DFT results

Formula  System  Theory  Remark  Result
transition state for diffusion of H into the Si-terminated C54-TiSi2(111) surface  axes a < b < c, the most weakly bound atom of an adsorbed layer of 10.3 H atoms/nm² (7 per cell), with the others left on the surface, between its most stable site up to 2.15 Å deep and that 2.15 to 4.3 Å deep  rev-vdW-DF2  the clean surface is partly reconstructed; the layer reconstructs the surface, and other reconstructions may be lower  vertical offset of H above the highest atoms of the clean substrate -3.50 angstrom; H–Si nearest-neighbour distance 1.70 angstrom; H–Ti nearest-neighbour distance 1.78 angstrom; distance between H and its nearest H neighbour in the adsorbed layer 4.40 angstrom; H Bader charge -0.62 e
substitutional H at the Si site 0.3 Å below the Ni/Si-terminated NiSi(111) surface  axes b < a < c, H sits at the side of the vacancy, whose formation is included  rev-vdW-DF2  -  vertical offset of H above the highest atoms of the clean substrate 0.03 angstrom; deviation of the hydrogen atom from the regular lattice position 0.98 angstrom; H–Ni nearest-neighbour distance 1.62 angstrom; H Bader charge -0.23 e; maximum host-atom displacement 0.21 angstrom
saddle point for H migration into the Cu(100) surface  H coverage 1.7 atoms/nm², between the most stable surface site and the most stable subsurface site up to 2.15 Å deep  rev-vdW-DF2  -  vertical offset of H above the highest atoms of the clean substrate -1.15 angstrom; H–Cu nearest-neighbour distance 1.64 angstrom; H Bader charge -0.19 e
hydrogen interstitial in the subsurface region of Rh(111)  least strongly bound atom of the H adlayer (14.2 nm⁻², 8 per cell), lowest-energy site at a depth of up to 2.15 Å, other adatoms remaining on the surface  rev-vdW-DF2  -  vertical offset of H above the highest atoms of the clean substrate -0.92 angstrom; H–Rh nearest-neighbour distance 1.86 angstrom; distance between H and its nearest H neighbour in the adsorbed layer 3.33 angstrom; H Bader charge -0.07 e